MoC on 2.5 nm HfO2 and 0.7 nm SiO2, cap plane with 2 Al by drift-diffusion with the PBEsol/HSE06 barrier => Vth -0.730 V, sheet carrier concentration in the channel 21.3 10¹²/cm²
ZrN/HfO2 (1.8 nm)/SiO2 (0.7 nm) with 1 Al and 1 Y in the cap plane by our DFT code (LDA) => Vth -0.661 V, sheet carrier concentration in the channel 22.7 10¹²/cm², metal gate EWF 3.54 eV, separation work 5.51 J m-2
TaC electrode on the HfO2/SiO2 bilayer (1.8 nm/0.5 nm) with 1 N at the O plane and 1 Sr at the cap plane by our DFT code (r²SCAN) => Vth 0.220 V, log₁₀ of the gate current density Jg -2.33 A/cm², metal gate EWF 4.41 eV
TiC/HfO2 (2.5 nm)/SiO2 (0.7 nm) gate stack with 3 N in the oxygen plane and 2 Al plus 2 Ga in the contact plane by VASP (PBE) => Vth 0.607 V, log₁₀ of the gate current density Jg -9.07 A/cm², metal gate EWF 4.82 eV
TiN on 2.2 nm HfO2 and 0.7 nm SiO2, cap plane with 1 Al and 2 Zr, oxygen plane with 3 vacant, contact plane with 4 vacant, second plane with 2 O by our DFT code (PBE) => Vth -0.145 V, log₁₀ of the gate current density Jg -3.62 A/cm², metal gate EWF 4.07 eV, separation work 7.62 J m-2
NbN electrode on a HfO2/SiO2 gate dielectric (1.4 nm/0.8 nm) with oxygen, contact and second planes containing respectively 3 nitrogen, 4 hafnium and 4 carbon by our DFT code (r²SCAN) => Vth -0.712 V, metal gate EWF 3.49 eV
WC on 2.6 nm HfO2 and 0.7 nm SiO2, contact plane with 4 Re by our DFT code (PBE) => Vth 0.682 V, log₁₀ of the gate current density Jg -10.3 A/cm², sheet carrier concentration in the channel 0.381 10¹²/cm², metal gate EWF 4.90 eV, separation work 0.872 J m-2
HfN on 2.1 nm HfO2 and 0.5 nm SiO2, oxygen plane with 3 vacant, contact plane with 4 vacant by our DFT code (LDA) => Vth 0.169 V, log₁₀ of the gate current density Jg -3.46 A/cm², sheet carrier concentration in the channel 9.35 10¹²/cm², metal gate EWF 4.37 eV, separation work 8.14 J m-2